Simulation summary

Q: What does transition-state theory on PBE0-D3(BJ) give for the gas-phase reaction P(NHMe)3 → PH(NHMe)2 + HN=CH2 (remark: not checked against measurements)?
A: The log10 of the first-order rate coefficient at the high-pressure limit, in s⁻¹, at 200 °C is -15.9, the log10 of the first-order rate coefficient at the high-pressure limit, in s⁻¹, at 300 °C is -10.8 and the log10 of the first-order rate coefficient at the high-pressure limit, in s⁻¹, at 400 °C is -7.2.